Simulation summary

| crystal | space group | method | result |
|---|---|---|---|
| triclinic Fe₃O₅ | P1̄ | r2SCAN+U | maximum on-site magnetic moment 3.96 μ_B; saturation magnetization 0.14 T; Fermi-level spin polarization magnitude 21 %; lowest energy among non-FM spin configurations, referenced to FM -153 meV per magnetic atom |
| Tl3LuV2O8 | P-3m1 | r2SCAN+rVV10 | shear elastic modulus 24 GPa; elastic modulus 64 GPa |
| tetragonal IrBaGe₂As | I4mm | DFT-r2SCAN | density 8.52 g/cm³; energy above the lowest-energy combination of other phases 51 meV per atom; E_coh per atom 4.62 eV per atom; Fermi-level density of states 0.30 per eV per atom |
| K3Cu5Se4 | I-4 | a learned potential, which relaxed it where DFT didn't | relaxed volume (MLIP only) 24.12 Å³ per atom; energy of formation from structural optimisation using only a machine-learning force field -0.594 eV per atom; energy above the convex hull after relaxation with a machine-learned potential alone 113 meV per atom |